Simulation summary

- fluorinated α-Al2O3(1-102), with 8.2 terminal F and 8.2 bridging F per nm², recoil ejection of AlF from the surface, kick along the outward normal to the group AlF as a whole with ligands that it shared with its neighbours, which has 5 Al-O and 2 F-Al bonds to the surface and whose Al lies 3.19 Å below the highest atom, 1.22 nm² cell at 0 K, one trajectory after a recoil of 21.16 eV: r²SCAN molecular dynamics AlF height at 59.94 fs relative to its initial position 3.56 Å, AlF height at 72.04 fs relative to its initial position 4.02 Å, AlF height at 87.09 fs relative to its initial position 4.54 Å, AlF height at 105.87 fs relative to its initial position 5.01 Å, AlF height at 122.83 fs relative to its initial position 5.50 Å, AlF height at 140.15 fs relative to its initial position 6.01 Å